Calculated properties

Q: What does revM06 give for CuInSiS4 (I-4) (+1% biaxial strain in the (001) plane)?
A: The calculated lowest direct bandgap is 4.532 eV.

Q: What does GW (G0W0 from r2SCAN) give for Cd₃Hg₂S₄Te (Imm2, No. 44) (-3% (100) biaxial strain)?
A: The calculated lowest direct bandgap is 0.679 eV.

Experimentally, Si3N4 (c (cubic), Fd-3m) at ambient pressure has a band gap of 4.8 eV.
Task: estimate the GFN1-xTB (tight binding) result for β-Si₃N₄ (P6₃/m, No. 176) (under an applied pressure of 3 GPa).
Answer: calculated lowest direct bandgap 5.302 eV

Experimentally, BaO (NaCl type, Fm-3m) has a smallest direct gap of 3.98 eV (single crystal, 2 K, direct gap at X point).
Q: What does GW (G0W0 from HSE06) give for BaO (P4₂/mnm, No. 136)?
A: The calculated lowest direct bandgap is 3.406 eV.

Q: What does DFT (r2SCAN) give for HgGa4P4Se (R3m) (+1.5% biaxial strain in the (0001) plane)?
A: The calculated lowest direct bandgap is 1.152 eV.

Task: estimate the DFT (r2SCAN) result for Ca₃PbS₄ (P4/mmm, No. 123) (under an applied pressure of 2 GPa).
Answer: calculated lowest direct bandgap 1.409 eV

Q: What does DFT (PBEsol) give for CdPb3Se2STe (Cm) (on the lattice of CdHg3Se2STe)?
A: The calculated lowest direct bandgap is 0.860 eV.

Task: estimate the WC result for NaSrInF6 (P312).
Answer: calculated lowest direct bandgap 5.662 eV